DFT results

amorphous Ga<sub>2</sub>O<sub>3</sub>, Ga atom (bonded to 4 O; 3.85 Å from the defect) at an O vacancy holding one H (charge +1; as H on metal; the missing O was bonded to 3 Ga; nearest metals Ga at 1.9 Å, Ga at 1.9 Å, Ga at 2.2 Å, Ga at 3.2 Å and Ga at 3.4 Å) by HSE06 on r²SCAN geometries (remark: such values missed their lab check; a learned potential made the glass; the sign means little, as η is near 1) → quadrupole interaction constant C_Q of the ⁷¹Ga nucleus -17.0 MHz
Si(001)-(2×1):H surface (termination intact outside the sites involved), band of the antisymmetric Ge-H stretch of GeH2 bonded to two Ge (one mode per cell) at the reacting site after the step Ge2H6(g) → Ge2H5* + H* (at the two atoms of one dimer (bare Ge and bare Ge)), 2.4 nm² supercell by DFT (PBEsol) (remark: not checked against measurements; the product may have lower forms; rough, from few k-points) → I<sub>IR</sub> per cell (in-plane, x + y) 61 km/mol
an extra Na atom in amorphous Cu50Zr50, relaxed from the largest voids, mean over sites by RPBE on r²SCAN geometries (remark: the same calculation in r2SCAN missed its lab check; a learned potential made the glass; single hops understate the barrier to diffusion) → smallest single-jump activation barrier 1.00 eV
(CH3)2NNH2 adsorbed on Rh(111) precovered with 1.9 (Cp) per nm², 1.57 nm² cell by RPBE//rev-vdW-DF2 (remark: the same calculation in rev-vdW-DF2 missed its lab check on clean surfaces; the clean surface's cell may differ in width) → ΔE<sub>ads</sub> relative to the clean surface (positive = weaker adsorption) 0.51 eV
Hf on Si's site near the interface of orthorhombic Hf0.5Zr0.5O2(100) on amorphous SiO2, 1.0 Å into the amorphous SiO2 from interface 2, at a site bonded to 5 O by hybrid DFT (HSE06) (remark: one site in one model; involves a charge at which the stack's own anions bond to each other; this method missed its lab check) → effective correlation energy U_eff at charge state +1 -0.85 eV
quartz (SiO<sub>2</sub>) [P3<sub>2</sub>21, no. 154], pair made of substitutional Ga on the Si site and substitutional As on the Si site, minimum-energy configuration at every charge state by DD-r²SCAN (remark: not checked against measurements) → V<sub>rel</sub> (q = +1, E<sub>F</sub> = VBM) 2.4 Å3, relaxation volume for q = +1, E<sub>F</sub> at the CBM 23.0 Å3
Li-doped m-Hf<sub>0.5</sub>Zr<sub>0.5</sub>O<sub>2</sub> (P21/c), 6.25 cat% Li, with 4.69% compensating O vacancies, cell and ions relaxed to zero stress, single Hf<sub>15</sub>Zr<sub>15</sub>Li<sub>2</sub>O<sub>61</sub> SQS cell by r²SCAN+rVV10 → effective coordination number of Li 4.3, mean Li bond length 2.043 Å, effective coordination number of Hf 6.5, mean Hf bond length 2.116 Å, effective coordination number of Zr 6.4, mean Zr bond length 2.129 Å
monoclinic ZrO<sub>2</sub> [P2<sub>1</sub>/c, no. 14], pair made of substitutional Si on the Zr site and substitutional Nb on the Zr site, charge 0, spin 1/2, about C1 symmetry, nucleus: Zr with 7 O at 2.03 to 2.31 Å, 3.94 Å from the atom with the most spin by hybrid DFT (HSE06) (remark: not checked against measurements) → ⁹¹Zr quadrupole coupling constant C<sub>Q</sub> 31.0 MHz, η<sub>Q</sub> 0.38